Calculated properties

We ran PBEsol on HSE06 geometries on an O vacancy (charge 0; 3.4 Å into the monoclinic HfO2 from the interface; nearest its centre are Hf at 1.9 Å, Hf at 2.0 Å and Hf at 2.1 Å) in a stack of monoclinic HfO2(001) on amorphous SiO2 (remark: atoms' shifts narrowly missed their lab check; one small model of the interface) and found that its initial-state O 1s binding-energy shift caused by the defect (one atom 3.5 Å from the defect's centre) is -0.02 eV and its initial-state Hf 4f binding-energy shift caused by the defect (one atom 3.6 Å from the defect's centre) is 0.03 eV.
We ran r2SCAN+rVV10 on the ligand transfer O* + SOCl2 → O-SOCl* + Cl*, which hands Cl to a top Sc atom (originally bonded to 5 O) on clean (111) surface of bixbyite Sc₂O₃ (1.67 nm² surface cell) (remark: not checked against measurements; the ligand ends on another atom) and found that its activation barrier (from the adsorbed state) is 0.56 eV, its transition-state energy (relative to the separated reactants) is -0.48 eV and its reverse barrier is 2.74 eV.
When C_O-Nb_Zr in m-ZrO₂ (ground-state configuration in each charge state) is calculated with r2SCAN meta-GGA (remark: not checked against measurements), the relaxation volume (charge -1, Fermi level at the valence band top) is 2.9 Å³, the relaxation volume (charge -1, Fermi level at the conduction band bottom) is 2.8 Å³, the slope of the formation energy with tensile biaxial strain in the (001) plane (charge -1, Fermi level at the valence band top) is -19 meV/% and the slope of the formation energy with tensile strain under uniaxial stress along [100] (charge -1, Fermi level at the valence band top) is -51 meV/%.
We ran DFT (PBEsol) on the band of the O-H stretch of hydrogen-bonded OH bonded to Ti (the lower in wavenumber of 2 such; 2 modes per cell) on hydroxylated anatase TiO₂(001) at a terminal-OH coverage of 4.7 per square nanometre (cell area 1.3 nm²) (remark: the real surface's full reconstruction is left out) and found that its mean length of the stretching bonds is 1.031 Å.
We ran r2SCAN meta-GGA on R3c LiNbO₃ with a 180° domain wall on (112̄0) (Y wall, both axes perpendicular to the polar direction strained by -3%) (remark: not checked against measurements) and found that its wall energy is 192.8 mJ/m² and its change in polarization across the wall is 179.9 μC/cm².
When a 4-layer stack of MoSi2N4 in AbBcBbA CaAbAaC AbBcBbA BcCaCcB stacking (atomic planes listed from the bottom, A/B/C for anions and a/b/c for cations) is calculated with rev-vdW-DF2 (remark: not checked against measurements; this method probably binds layers somewhat too strongly), the interlayer binding energy (per interface) is 22.92 meV/Å².
When diffusion of interstitial osmium in RuSi (space group Pm3̄m) is calculated with r2SCAN meta-GGA, the Bader charge of Os (at the transition state) is -1.44 e, the magnetic moment of Os (at the transition state) is 0 μB, the relaxation volume (at the transition state) is 30.6 Å³, the shortest Os-Si distance (at the transition state) is 2.16 Å and the shortest Os-Ru distance (at the transition state) is 2.27 Å.
When charge-compensated Tb-doped tetragonal HfO₂ (P42/nmc) with Tb on 18.8% of cation sites and vacancies on 4.69% of O sites (stress-free, Hf₂₆Tb₆O₆₁ SQS supercell, one configuration) is calculated with DFT (PBEsol) (remark: the same calculation in r2SCAN+rVV10 missed its lab check; the tetragonal cell is distorted, and is tetragonal only on average; linear only in small fields; functionals disagree widely; nearer to cubic than to tetragonal), the mean static permittivity (at fixed strain) is 29.8, the lowest principal static permittivity (at fixed strain) is 26.8, the middle principal static permittivity (at fixed strain) is 29.1 and the highest principal static permittivity (at fixed strain) is 33.4.
We ran r2SCAN-D4//ωB97X-D3(BJ) on the gas-phase dissociative electron attachment e⁻ + Y(allyl)3 → Y(allyl)2 + allyl⁻ (remark: not checked against measurements) and found that its thermochemical threshold energy at 0 K is 2.63 eV.
When the point defect Zr_In in wurtzite InN (space group P6₃mc) (charge state +1, free-carrier scattering neglected, defect concentration 1 × 10²⁰ cm⁻³, directionally averaged) is calculated with PBEsol (partly with r2SCAN force constants) + T-matrix and Boltzmann transport (remark: the same calculation in r2SCAN missed its lab check on dopants that give free carriers; the host's gap nearly or wholly closes in this functional), the lattice thermal conductivity at 300 K (with only the defect's mass change) is 100 W/(m K).
When Al_Ga-Nᵢ in hexagonal GaN (charge +1, Cs symmetry, atom: the defect's Al, with 4 N as neighbours) is calculated with r2SCAN meta-GGA, the on-site force constant (stiffest axis, with all other atoms held) is 25.8 eV/Å², the on-site force constant (middle axis, with all other atoms held) is 23.9 eV/Å² and the on-site force constant (softest axis, with all other atoms held) is 18.5 eV/Å².
We ran DFT (PBEsol) on the band of the O-H stretch of weakly hydrogen-bonded OH bonded to two Hf (the higher in wavenumber of 2 such; 2 modes per cell) at the reacting site after the step O-H* + HfCl4 → O-HfCl3* + HCl on amorphous HfO₂ slab bearing 6.7 OH per square nanometer of surface (cell area 1.2 nm²) (remark: not checked against measurements; one small patch, and a learned potential made the glass; the product may have lower forms) and found that its infrared intensity (per cell, field normal to the surface) is 49 km/mol.
When adsorbed CH₄ on Ir(211) with preadsorbed CH₃ at 8.2 per nm² (surface cell area 1.09 nm²) is calculated with rev-vdW-DF2, the net Bader charge on the adsorbate is 0.00 e, the work function change on adsorption is -0.02 eV and the highest harmonic wavenumber of the adsorbate is 3058 cm-1.
When the band of the Si-O stretch of OH bonded to Hf and Si (one mode per cell) at the reacting site before the step O-HfCl3* + H2O2 → O-HfCl2(OOH)* + HCl (earlier: HfCl4 binds at O-H and loses Cl as HCl) on (101) surface of α-cristobalite SiO₂ with 4.9 Q³ silanols/nm² (cell area 1.6 nm²) is calculated with HSE06-D3(BJ) (remark: not checked against measurements; less sure, as it couples to atoms that were held), the infrared intensity (per cell, field normal to the surface) is 30 km/mol.
We ran r2SCAN+rVV10//rev-vdW-DF2 on on Rh(100), the step Rh(CH₃C(O)CHC(CH₂)O)(a) → Rh(a) + CH₃C(O)CHC(CH₂)O(a) (remark: the same calculation in rev-vdW-DF2 missed its lab check; the barrier may be too low, as DFT didn't follow the whole path; an earlier saddle may be higher) and found that its activation barrier from the adsorbed reactant is 0.92 eV.
When Pt on Si's site next to interstitial C in diamond cubic Si (space group Fd-3m) (net spin 1 μB at charge +1 and 0 μB at charge 0, in a metastable form at charge +1) is calculated with HSE06 hybrid DFT (remark: the same atoms are lower as another defect; the spin is unsure; such barriers missed their lab check, and real ones can be far lower), the Marcus capture barrier (electron capture at charge +1) is 1.96 eV and the Marcus capture barrier (hole capture at charge 0) is 0.00 eV.
We ran HSE06 hybrid DFT on N_O-V_In in InGaZnO₄ (space group P2/m) (Ga and Zn ordered in rows, charge -1, spin 1/2, on the In site with 6 O at a mean 2.19 Å and the O site with 1 Ga and 3 In at a mean 2.15 Å, about C1 symmetry, nucleus: N with 1 O at 1.35 Å, 1 Ga at 2.00 Å and 1 In at 2.23 Å, part of the defect and with the most spin) (remark: this charge is never the stable one) and found that its isotropic ¹⁴N hyperfine coupling a is 36.1 MHz, its axial ¹⁴N hyperfine coupling b (A∥ = a + 2b) is 35.9 MHz, its net spin on the atom (in its Voronoi cell) is 0.697 electrons, its net s spin on the atom (in its PAW sphere) is 0.021 electrons and its net p spin on the atom (in its PAW sphere) is 0.463 electrons.
We ran HISS on a near-interface V_O–H complex for a-Al₂O₃ on ZnO(112̄0) (0.5 angstroms inside the Al₂O₃ (amorphous) from interface 1) (remark: one site in one model; a lower structure may be missing; the passivant doesn't stay bonded at the defect; its depth differs with its charge; not checked against measurements) and found that its binding energy (positive if bound) relative to a free H atom (Fermi level at the VBM of ZnO) is 5.22 eV and its binding energy (positive if bound) relative to a free H atom (Fermi level at mid-gap of ZnO) is 3.50 eV.
When an O atom (bonded to 1 Ga and 3 Zn; 3.98 Å from the defect) at an O vacancy (charge +2; the missing O was bonded to 4 Zn; nearest metals Zn at 2.2 Å, Zn at 2.6 Å, Zn at 2.8 Å, Ga at 3.1 Å and Zn at 3.3 Å) in amorphous GaZnO_x (Ga/Zn = 1/2) is calculated with HSE06 on r2SCAN geometries (remark: such values missed their lab check; a learned potential made the glass; includes a lasting rearrangement of the glass), the quadrupole coupling C_Q of ¹⁷O is -2.34 MHz.
We ran HSE06 on r2SCAN geometries on a Ga atom (bonded to 4 O; 3.72 Å from the defect) at interstitial H (charge -1; as a hydroxyl; nearest metals Zn at 2.6 Å, In at 2.7 Å, In at 3.0 Å, In at 3.1 Å and In at 3.1 Å) in amorphous In-Ga-Zn oxide (In:Ga:Zn = 2:1:1) (remark: such values missed their lab check; a learned potential made the glass; metals trap two of the electrons, and in HSE06 such forms are almost never as stable as charge +1; includes a lasting rearrangement of the glass; the sign means little, as η is near 1) and found that its quadrupole coupling C_Q of ⁷¹Ga is -11.4 MHz.
We ran DD-RSH-CAM on the point defect Arᵢ in corundum-type Ga₂O₃ (remark: the carriers may be the host's own; a lower state may be missing; a further charge may be stable; this method missed its lab check) and found that its lowest stable charge is 0.00 e.
We ran PW6B95-D3(BJ) on a saddle from the learned potential OrbMol-v2 on the vapor-phase conversion of Pt(CH₃)₂ into PtH(CH₃)₂(PH₂) via PH₃ oxidative addition (remark: not checked against measurements; DFT didn't confirm this saddle; strong spin-orbit coupling is left out) and found that its transition-state electronic energy relative to the separated reactants (singlet path, step 2 of 2) is -5.3 kJ/mol.
When an isolated Ni adatom at a close-packed step edge of Nb(110) is calculated with RPBE (remark: the same calculation in r2SCAN+rVV10 missed its lab check on metal adatoms; the slab's magnetism may be an artefact), the adsorption energy at the step's foot, from the free atom (negative if bound) is -4.564 eV.
When a Si atom (bonded to 2 O at 1.62 to 1.65 Å and 2 Si at 2.31 to 2.32 Å; bonded to the added O; 2.5 Å into the Si from the interface) at a regular Si-Si bond with added O (charge 0; 1.5 Å into the Si from the interface) in a stack of Si(001)–SiO₂ interface model 3 is calculated with HSE06 ΔSCF (remark: atoms' shifts narrowly missed their lab check; one small model of the interface; the frozen core made Si's shifts 12% too large in test molecules), the core-level Si 2p binding-energy shift (relative to the same atom without the defect) is 0.95 eV.
When the product complex for the gas-phase ligand-exchange reaction SnCl₂ + BBr₃ → SnBrCl + BBr₂Cl (2S+1 = 1) is calculated with ωB97M-V//ωB97X-D3(BJ) (remark: not checked against measurements), the enthalpy at 298 K relative to the separated reactants is -47.4 kJ/mol.
When an unsupported (0001) film with a thickness of 3.02 nm, made of MoP (space group P6̄m2) (19-atomic-layer slab, Mo termination on both surfaces, ordered F overlayer adsorbed on the upper one at a coverage of 5.5 atoms/nm²) is calculated with r2SCAN meta-GGA, the height of F above the film's highest atom is 1.47 Å and the shortest distance from adsorbed F to Mo is 2.27 Å.
When a free-standing (001) film of 6 cation layers cut from antipolar orthorhombic (Pbca) ZrO2 (indexed on a 10.1 × 5.3 × 5.1 Å cell, bare, doped with 1 La for Zr and 1 interstitial H per 53 Å² cell, dopants in the outermost cation layer) is calculated with PBEsol on r2SCAN+rVV10 geometries (remark: not checked against measurements; includes a lasting rearrangement of the host), the solution energy (taking up hexagonal La2O3 and H2O and giving off monoclinic ZrO2) is -2.058 eV per La and the change on doping in the vacuum-level step (face near the dopants minus far face) is -0.34 eV.
When Sb on a Si site at the Si-terminated CoSi₂(111)/N-terminated wurtzite AlN(0001̄) coincidence interface (1 solute per 1.10 nm², 9:13 surface unit cell match, twist angle 13.9°, AlN strain 0.7% and 0.7%) is calculated with DFT (PBEsol) (remark: not checked against measurements; an idealized interface, with no sites tried inside the AlN), the segregation energy from a substitutional site in bulk CoSi2 (negative if bound) (most stable site) is -1.16 eV.
When an In atom (bonded to 6 O; 3.82 Å from the defect) at an O vacancy holding two H (charge +2; as one H on metal and a hydroxyl; the missing O was bonded to 2 In and 2 Zn; nearest metals Zn at 1.9 Å, In at 2.1 Å, Zn at 2.6 Å, In at 3.0 Å and In at 3.6 Å) in amorphous InZnO_x (In/Zn = 1/1) is calculated with r2SCAN meta-GGA (remark: not checked against measurements; a learned potential made the glass; without the cell's charged background, about 0.2 eV higher per unit of positive charge; with the core hole its sign may differ), the initial-state In 1s binding-energy shift (relative to its element's mean in the defect-free film) is 0.24 eV and the initial-state In 1s binding-energy shift (relative to the same atom without the defect) is 0.00 eV.
We ran r2SCAN+rVV10 on a surface Ge atom (bonded to 3 Ge, and to C of the adsorbate; 0.6 Å below the adsorbate-free surface's top heavy atom) beside intact adsorbed CF3COOH on clean Ge(100)-p(2×2) surface with asymmetric dimers (adsorbed at a surface density of 0.78 × 10¹⁴ per cm²) and found that its shortest bond length Ge-Ge is 2.43 Å, its longest bond length Ge-Ge is 2.46 Å and its bond length Ge-C (to the adsorbate) is 2.07 Å.
When SiH3CH3 adsorbed on Si-terminated PtSi(011) (axes b < a < c) precovered with 4.4 PF3 per nm² (surface cell area 1.58 nm²) is calculated with rev-vdW-DF2 (remark: the layer rearranges into a lower form than its reference; the search may have missed a lower arrangement of the layer), the C-H bond length within the adsorbate is 1.10 Å, the C-Si bond length within the adsorbate is 1.88 Å and the longest Si-H bond length within the adsorbate is 1.51 Å.
When Sb segregated at the Σ7 (213̄0)[0001] symmetric tilt grain boundary in hcp Ru (substituted for Ru where the boundary is most open, one solute atom per 0.61 nm² of grain boundary) is calculated with r2SCAN meta-GGA (remark: this method missed its lab check), the segregation energy from a substitutional site in bulk Ru (negative if bound) is -1.40 eV.